A Cl atom (bonded to Si, and to Ti of the surface; Cl-Si 2.45 Å, Cl-surface Ti 2.42 Å; one of 2 alike) of intact adsorbed Si2Cl6 on bare C54-phase TiSi2(001) (coverage 0.64 per nm²) was studied in r2SCAN+rVV10 (remark: the thin slab distorts; the surface is metastable, as it has a lower form; partly dissociated, with a bond stretched by over 18%; at best metastable, as a reacted form is lower; a bond of the surface opens), where its height above the adsorbate-free surface's top heavy atom equals 2.3 Å.
Within r2SCAN+rVV10, a C atom (bonded to O and Mo, and to 3 Mo of the surface; C-O 1.25 Å, C-Mo 2.26 Å, C-surface Mo 2.07 to 2.62 Å) of intact adsorbed Mo(CO)6 on bare Mo(110) (coverage 0.89 per nm²) (remark: partly dissociated, with a bond stretched by over 18%) is found to have a height above the adsorbate-free surface's top heavy atom of 1.7 Å.
A Cl atom (bonded to Si; Cl-Si 2.12 Å; one of 3 alike) of intact adsorbed Si2Cl6 on clean amorphous InGaZnO4 surface (coverage 0.86 per nm²) was studied in r2SCAN+rVV10 (remark: one small patch, and a learned potential made the glass; at best metastable, as a reacted form is lower), where its height above the adsorbate-free surface's top heavy atom equals 1.0 Å.
Within r2SCAN+rVV10, a C atom (in C12H31MoN4; bonded to N and 3 C; C-N 1.44 Å, C-C 1.54 Å) of the adsorbed product of the step O-H* + Mo(NtBu)2(NMe2)2 → O-Mo(NtBu)(NHtBu)(NMe2)2* on α-cristobalite SiO2 (101) with silanol number αOH = 4.9 nm⁻² (single silanols) (coverage 0.61 per nm²) (remark: the product may have lower forms) is found to have a height above the adsorbate-free surface's top heavy atom of 5.3 Å.
Within r2SCAN+rVV10, an O atom (bonded to C; O-C 1.14 Å) of intact adsorbed W(CO)6 on clean TiN(100) surface (coverage 0.86 per nm²) is found to have a height above the adsorbate-free surface's top heavy atom of 5.2 Å.
A Cl atom (in Cl3Hf; bonded to Hf, and to Al of the surface; Cl-Hf 2.67 Å, Cl-surface Al 2.30 Å) of the adsorbed product of the step HfCl4 → HfCl3* + Cl* on bare α-Al2O3(0001) (coverage 0.73 per nm²) was studied in r2SCAN+rVV10 (remark: the product may have lower forms), where its height above the adsorbate-free surface's top heavy atom equals 2.4 Å.
An F atom (in C4F5; bonded to C; F-C 1.39 Å; one of 3 alike) of reacted hexafluorobutadiene (split into F (on Ru) and C4F5 (on O and Ru)) on Ru(0001), with a quarter layer of O in hcp hollows (2×2) (coverage 0.99 per nm²) was studied in r2SCAN+rVV10 (remark: other products may be lower), where its height above the adsorbate-free surface's top heavy atom equals 1.4 Å.
Within r2SCAN+rVV10, a Xe atom (no bond to the surface) of reacted XeF2 (split into Xe (with no bond to the surface) and 2 × F (on Si)) on Si(100)-(2×1), with one F on each dimer atom (coverage 0.85 per nm²) (remark: other products may be lower) is found to have a height above the adsorbate-free surface's top heavy atom of 2.1 Å.
Within r2SCAN+rVV10, an N atom (in C6H17N3Si; bonded to 2 C and Si, and to W of the surface; N-C 1.47 Å, N-Si 1.92 Å, N-surface W 2.20 Å) of reacted SiH(NMe2)3 (split into C6H18N3Si (on W) and H (on W)) on adsorbate-free W(110) (coverage 0.88 per nm²) (remark: other products may be lower) is found to have a height above the adsorbate-free surface's top heavy atom of 2.3 Å.
Within r2SCAN+rVV10, an O atom (bonded to C; O-C 1.20 Å) of intact adsorbed CoCp(CO)2 on Ir(111)-(2×2) with 0.25 ML of O in fcc sites (coverage 0.98 per nm²) (remark: partly dissociated, with a bond stretched by over 18%; at best metastable, as a reacted form is lower; a bond of the surface opens) is found to have a height above the adsorbate-free surface's top heavy atom of 2.0 Å.
Within r2SCAN+rVV10, an O atom (in C4MoO4; bonded to C; O-C 1.17 Å) of reacted Mo(CO)6 (split into C4MoO4 (on Rh) and 2 × CO (on Rh)) on adsorbate-free Rh(111) (coverage 1.01 per nm²) (remark: other products may be lower) is found to have a height above the adsorbate-free surface's top heavy atom of 2.7 Å.
Within r2SCAN+rVV10, a W atom (in Cl3W; bonded to 3 Cl, and to 2 Ru and 2 Al of the surface) of reacted WCl5 (split into Cl3W (on Al and Ru) and 2 × Cl (on Al and Ru)) on clean RuAl(110) surface (coverage 1.00 per nm²) (remark: other products may be lower) is found to have a height above the adsorbate-free surface's top heavy atom of 2.1 Å.
Within r2SCAN+rVV10, an N atom (in C9H24HfN3; bonded to 2 C and Hf, and to Si of the surface; N-C 1.50 to 1.51 Å, N-Hf 2.21 Å, N-surface Si 1.96 Å) of the adsorbed product of the step Hf(NEtMe)4 → Hf(NEtMe)3* + NEtMe* on pristine (0001) facet of β-phase Si3N4 (coverage 0.67 per nm²) (remark: the surface is metastable, as it has a lower form; the product may have lower forms) is found to have a height above the adsorbate-free surface's top heavy atom of 1.6 Å.
A Cl atom (bonded to Si, and to Hf of the surface; Cl-Si 2.32 Å, Cl-surface Hf 2.68 Å) of intact adsorbed Si(nPr)Cl3 on hydroxylated m-HfO2(-111) slab with 2.3 singly coordinated and 2.3 bridge-bonded OH groups per nm² of surface (coverage 0.76 per nm²) was studied in r2SCAN+rVV10 (remark: at best metastable, as a reacted form is lower), where its height above the adsorbate-free surface's top heavy atom equals 0.8 Å.